Computed values

| Crystal | System | Theory | Remark | Log10 of the rate constant of the reaction from the adsorbed state in s⁻¹ (400 °C) |
|---|---|---|---|---|
| amorphous SiO2 with 4.1 OH per nm² | reaction O-H* + MoCl5 → O-MoCl4* + HCl at a full inhibitor layer of phenylphosphonic acid (bound by PhPO3H2 + OH* → PC6H6O3* + H2O; 3.4 per nm²), less one molecule per cell,, 1.45 nm² cell, gas at 10 Pa | transition-state theory on HSE06-D3(BJ)//r²SCAN+rVV10 | not checked against measurements; from a constrained structure, not a true saddle; one patch of a glass that a learned potential made; the slab has a lower form; with estimated vibrations | -4.8 |